DFT results

Formula; Symmetry; System; Functional; Remark; Formation energy E_f [eV]
InGaSe2; P-6m2, hexagonal; neutral vacant In site (Va_In) (next to 1 In and 3 Se), relative to the pure elements, supercell of 48 atoms; DFT-LDA; doubtful: it includes the strain energy of another functional's geometry; 2.56
AuCu6Sn5; P-6m2, hexagonal; neutral vacant Cu site (Va_Cu) (site 3 of 3), relative to the pure elements, supercell of 36 atoms; r2SCAN+SOC; doubtful: it includes the strain energy of another functional's geometry; 0.28
Sn3Ge8C3; Cm, monoclinic; neutral vacant C site (Va_C) (site 1 of 3), relative to the pure elements, supercell of 42 atoms; DFT-LDA; doubtful: it includes the strain energy of another functional's geometry; -1.11
Ba3In3Ga2; P63/mmc; neutral In-on-Ga antisite, 32-atom cell, from the pure elements; PET-OMat-S (machine-learned potential); -; -0.09
SnSi3Ge4; Pm, monoclinic; neutral vacant Sn site (Va_Sn) (site 2 of 2), relative to the pure elements, supercell of 32 atoms; TPSS; doubtful: it includes the strain energy of another functional's geometry; 1.33
IrGeP; Pmn21, orthorhombic; neutral vacant Ge site (Va_Ge), relative to the pure elements, supercell of 24 atoms; r2SCAN-L; doubtful: it includes the strain energy of another functional's geometry; 2.50
BaSrPtZn; R3m, rhombohedral; neutral Ba antisite on the Sr site (Ba_Sr), relative to the pure elements, supercell of 28 atoms; SevenNet-l3i5 (machine-learned potential); -; -0.05
Y2Rh3Au; R-3m, rhombohedral; neutral vacant Y site (Va_Y), relative to the pure elements, supercell of 24 atoms; PET-OMAD-S (machine-learned potential); -; 2.45
Mg8Pt2Bi3; Cmmm, orthorhombic; neutral Mg antisite on the Pt site (Mg_Pt), relative to the pure elements, supercell of 26 atoms; r2SCAN meta-GGA; -; 3.36
Hf3Zr5N8; P-1, triclinic; neutral vacant N site (Va_N) (site 2 of 4), relative to the pure elements, supercell of 32 atoms; r2SCAN+SOC; doubtful: it includes the strain energy of another functional's geometry; 3.52
La3AgAl3Ge2; P31m, trigonal; neutral Ag antisite on the Al site (Ag_Al), relative to the pure elements, supercell of 27 atoms; r2SCAN meta-GGA; -; 0.10
Hf2Pt3S7Se3; -; neutral vacant Se site (Va_Se) (site 1 of 3) in a sheet, relative to the pure elements, supercell of 30 atoms; GGA-PBEsol; -; 2.64
Ge5Si; R32; neutral Li interstitial, 48-atom cell, Ge-rich; r2SCAN meta-GGA; -; 0.26
Cr2WMoC4; Pmm2, orthorhombic; neutral Mo antisite on the W site (Mo_W), relative to the pure elements, supercell of 32 atoms; r2SCAN meta-GGA; -; 0.00
Sc2C3N6; C2/m, monoclinic; neutral vacant C site (Va_C) (site 1 of 2), relative to the pure elements, supercell of 33 atoms; WC; doubtful: it includes the strain energy of another functional's geometry; 2.38
KNa2BiBr6; R3, rhombohedral; neutral vacant Na site (Va_Na) (site 2 of 2), relative to the pure elements, supercell of 30 atoms; DFT-LDA; doubtful: it includes the strain energy of another functional's geometry; 4.25
Mn3Se4Te2; P3m1, trigonal; neutral vacant Mn site (Va_Mn) (site 2 of 3), relative to the pure elements, supercell of 36 atoms; rVV10; -; 2.66
In3Ga3P4Sb2; P1; neutral Ga vacancy (next to 1 In, 1 P and 2 Sb), 36-atom cell, from the pure elements; GGA-PBEsol; -; 1.62
Ca2HfIr3; P63/mmc; neutral Ca vacancy, 36-atom cell, from the pure elements; TM; doubtful: it includes the strain energy of another functional's geometry; 2.64
Ba2AgAuAs2; P-6m2, hexagonal; neutral vacant Ba site (Va_Ba), relative to the pure elements, supercell of 24 atoms; r2SCAN meta-GGA; doubtful; 4.33
Ga4AlAs2Sb3; Cm, monoclinic; neutral vacant Ga site (Va_Ga) (next to 2 As and 2 Sb), relative to the pure elements, supercell of 30 atoms; GGA-PBEsol; -; 2.38
La2Pd4Ge3As; P4mm, tetragonal; neutral vacant Pd site (Va_Pd) (next to 2 As and 2 Ge), relative to the pure elements, supercell of 30 atoms; SevenNet-0 (machine-learned potential); -; 0.99
Ta4WC2N3; P3m1, trigonal; neutral C self-interstitial (C_i), relative to the pure elements, supercell of 40 atoms; HSE06 hybrid DFT; doubtful: it includes the strain energy of another functional's geometry; 5.42
Au4Zn3In; P4/mmm, tetragonal; neutral vacant Zn site (Va_Zn) (site 1 of 3), relative to the pure elements, supercell of 32 atoms; HSE06 hybrid DFT; doubtful: it includes the strain energy of another functional's geometry; 0.52
FeCo14Ge; P4/mmm, tetragonal; neutral interstitial O (O_i), relative to the pure elements, supercell of 32 atoms; DFT-LDA; doubtful: it includes the strain energy of another functional's geometry; -0.67
Sr3Ti2AlO9; P-3m1, trigonal; neutral vacant O site (Va_O) (next to 2 Ti), relative to the pure elements, supercell of 45 atoms; r2SCAN+rVV10; -; 0.13
HfTaW2Si2; Fmm2; neutral Ta-on-W antisite, 36-atom cell, from the pure elements; DFT-LDA; doubtful: it includes the strain energy of another functional's geometry; -0.76
Sr2MgGa3Sn4; C222; neutral Sn vacancy (site 2 of 3), 30-atom cell, from the pure elements; HSE06 hybrid DFT; doubtful: it includes the strain energy of another functional's geometry; 0.16
HfPd14Al; P4/mmm, tetragonal; neutral vacant Pd site (Va_Pd) (site 5 of 5), relative to the pure elements, supercell of 32 atoms; r2SCAN+SOC; doubtful: it includes the strain energy of another functional's geometry; 1.46
InGaAl3Sb5; Imm2, orthorhombic; neutral Sb self-interstitial (Sb_i), relative to the pure elements, supercell of 50 atoms; PET-OMat-S+D3(BJ) (machine-learned potential); -; 2.63
KGaCr2O8; C2/m, monoclinic; neutral K self-interstitial (K_i), relative to the pure elements, supercell of 36 atoms; BLYP; doubtful: it includes the strain energy of another functional's geometry; -1.71
Co3In7; Im-3m, cubic; neutral Co antisite on the In site (Co_In) (7-fold site), In-rich environment, 40 atoms per supercell; GGA-PBEsol; -; 1.22